{"compound": "C18H10N4O4Zn", "space_group": "P-1", "method": "r²SCAN+rVV10", "B/G": 3.40, "longitudinal acoustic velocity [km/s]": 4.09, "vt [km/s]": 1.88, "vm [km/s]": 2.12, "θD [K]": 294, "theoretical minimum κL [W/mK]": 0.95}
{"compound": "Y4CoAl", "space_group": "F-43m", "method": "r2SCAN", "magnetic polarization J [T]": 0.001, "Fermi-level spin polarization [%]": 25}
{"compound": "Ca2HfRh4As3", "space_group": "P-4m2", "method": "r2SCAN", "incompressibility [GPa]": 132}
{"compound": "Mn3Ir5", "space_group": "Cmmm", "method": "r2SCAN", "E_f [eV per atom]": -0.3}